Calculated properties

With r2SCAN on r2SCAN+rVV10 geometries, we obtain for reacted Ta(NMe2)5 (split into C10H28N5Ta (on Ir and O) and 2 × H (on Ir)) on p(2×2)-O/Ir(111) (0.25 ML, fcc hollow) (coverage 0.98 × 10¹⁴ cm⁻²) (remark: other products may be lower) a WF after adsorption of 3.86 eV. Calculations on reacted SOCl2 (split into OS (on Co and Si) and 2 × Cl (on Co and Si)) on bare CoSi2(111), ending in a Si-Co-Si trilayer (coverage 0.91 per nm²) with r2SCAN on r2SCAN+rVV10 geometries (remark: other products may be lower) yield a WF after adsorption of 5.13 eV. Calculations on intact adsorbed ZrCl4 on Ru(0001) surface with a 1/4 ML p(2×2) oxygen adlayer in hcp hollow sites (coverage 0.99 × 10¹⁴ cm⁻²) with r2SCAN on r2SCAN+rVV10 geometries yield a WF after adsorption of 5.44 eV. Calculations on reacted HfCl4 (split into Cl3Hf (on Al and Ru) and Cl (on Al and Ru)) on clean RuAl(110) surface (coverage 1.00 × 10¹⁴ cm⁻²) with r2SCAN on r2SCAN+rVV10 geometries (remark: other products may be lower) yield a WF after adsorption of 5.23 eV. With r2SCAN on r2SCAN+rVV10 geometries, we obtain for reacted SOCl2 (split into OS (on Rh) and 2 × Cl (on Rh)) on bare Rh(111) slab (coverage 1.01 × 10¹⁴ cm⁻²) (remark: other products may be lower) a WF after adsorption of 5.59 eV. With r2SCAN on r2SCAN+rVV10 geometries, we obtain for intact adsorbed AlMe3 on Mo(110), with half a layer of O in threefold hollows (2×1) (coverage 0.89 per nm²) (remark: at best metastable, as a reacted form is lower) a WF after adsorption of 4.94 eV. With r2SCAN on r2SCAN+rVV10 geometries, we obtain for adsorbed atomic Cl on bare Cu(111) (coverage 1.14 per nm²) a WF after adsorption of 4.95 eV. Calculations on intact adsorbed MeOH on clean NiAl(110) surface (coverage 1.08 × 10¹⁴ cm⁻²) with r2SCAN on r2SCAN+rVV10 geometries yield a WF after adsorption of 3.81 eV. Calculations on intact adsorbed N2O on bare TiN(100) (coverage 0.86 per nm²) with r2SCAN on r2SCAN+rVV10 geometries (remark: at best metastable, as a reacted form is lower) yield a WF after adsorption of 3.76 eV. Calculations on intact adsorbed MeSH on bare W(110) slab (coverage 0.88 × 10¹⁴ cm⁻²) with r2SCAN on r2SCAN+rVV10 geometries (remark: at best metastable, as a reacted form is lower) yield a WF after adsorption of 4.01 eV. With r2SCAN on r2SCAN+rVV10 geometries, we obtain for intact adsorbed HNEt2 on bare NiSi(010), in the setting Pnma, whose b is the shortest axis (coverage 0.89 per nm²) (remark: the thin slab distorts; the surface is metastable, as it has a lower form) a WF after adsorption of 3.56 eV. With r2SCAN on r2SCAN+rVV10 geometries, we obtain for reacted Sn(NMe2)4 (split into C2H6NSn (on Si and Ti), 2 × C2H6N (on Ti) and C2H6N (on Si)) on bare TiSi2 (001) substrate (C54 phase) (coverage 0.64 × 10¹⁴ cm⁻²) (remark: the thin slab distorts; the surface is metastable, as it has a lower form; other products may be lower) a WF after adsorption of 3.29 eV.